Simulation summary

With r²SCAN with semicore states, we obtain for an O atom (bonded to 4 Zn at 1.93 to 2.00 Å) (the higher in coupling of 2 such) in a-In-Zn-O (cation ratio In:Zn = 1:5) (melt-quench model no. 1, without defects) (remark: such values missed their lab check; a learned potential made the glass; the sign means little, as η is near 1) a ¹⁷O quadrupole coupling constant (C_Q) of 1.61 MHz. With hybrid DFT (HSE06), we obtain for the point defect Ti_i in zinc-blende ZnSe (F-43m, No. 216) (remark: a lower state may be missing; this method missed its lab check on levels) a zero-phonon line for hole capture in charge state +1 of 1.58 eV, a dFC (hole capture, initial charge state +1) of 0.26 eV, a mean phonon energy of the q → q + 1 hole-capture transition with q = +1 of 25 meV, a lower limit of the Huang-Rhys parameter for hole capture at q = +1 of 10.4, a classical barrier for nonradiative hole capture in charge state +1 of 1.64 eV and an emission maximum assuming radiative hole capture by a center of charge +1 of 1.32 eV. Calculations on one Sn atom on free-standing monolayer 1H-WSe2 with two neighbouring Se vacancies in the upper face with RPBE on r²SCAN+rVV10 geometries (remark: not checked against measurements) yield a top-to-bottom penetration barrier (Eb) from the as-landed adsorbed state of 4.80 eV and a ΔE‡ for upward passage through the sheet, relative to the landing site on the lower face of 2.81 eV. Calculations on an O atom (neighbours Ga at 1.91 Å (which has 4 O), Zn at 2.10 Å (4 O), In at 2.17 Å (4 O), Zn at 2.19 Å (4 O); 2.59 Å from the defect) at interstitial H (charge 0; as H on metal; nearest metals Zn at 1.8 Å, Zn at 2.7 Å, Ga at 3.0 Å, Ga at 3.3 Å and Ga at 3.3 Å) in amorphous InGaZnO4 with LAK on r²SCAN geometries (remark: a learned potential made the glass; this form is never the stable one in HSE06) yield a Ns↑ − Ns↓ in the atom's PAW sphere of 0.004 electrons and an on-site p spin magnetisation within the PAW radius of 0.059 electrons. Calculations on interstitial Sc in diamond cubic Si (Fd-3m) (in its lowest form at each charge) with DFT (r2SCAN) yield a lowest principal elastic dipole moment at charge +2 and EF = Ev (positive sign: defect expands the lattice) of 9.6 eV, a second-largest principal value of the elastic dipole tensor Pij at q = +2 with the Fermi level at the valence band edge (positive sign for expansion) of 9.9 eV and a P1 in the +2 charge state for EF = Ev (elastic dipole principal values ordered P1 ≥ P2 ≥ P3, positive for dilatation of the crystal) of 9.9 eV. With LDA on r²SCAN+rVV10 geometries, we obtain for V_Al at a (10-10) 180° domain wall in wurtzite AlN (inversion domain boundary of zigzag IDB* type, charge state -3, wall area per defect 93 Å²) (remark: not checked against measurements; uncorrected for its images' field, which can attract the wall) a domain-wall binding energy of the defect (positive = bound) of 0.653 eV and an unsigned energy difference of the defect between the two domains of 0.000 eV. Calculations on the reaction Zr* + 4 F* + 4 CF3COOH(g) → Zr vacancy + Zr(CF3COO)4(g) + 4 HF(g) at a top Zr atom (originally bonded to 6 F) on β-ZrF4 (100) surface (1.54 nm² surface cell) with rev-vdW-DF2//r²SCAN+rVV10 (remark: r2SCAN+rVV10 missed its lab check on which materials etch) yield a ΔE_rxn per atom removed (overall reaction) of 3.59 eV. Calculations on isobutane adsorbed on bare Cu(111) (adsorbed without dissociation, 1.14/nm²) with r²SCAN+rVV10 yield an energy cost of deforming the surface to its adsorbed geometry of 0.00 eV, an E_def(adsorbate) of 0.02 eV, an interaction energy between the distorted adsorbate and distorted surface of -0.52 eV and a ΔEc,nl on adsorption (nonlocal dispersion term) of -0.33 eV.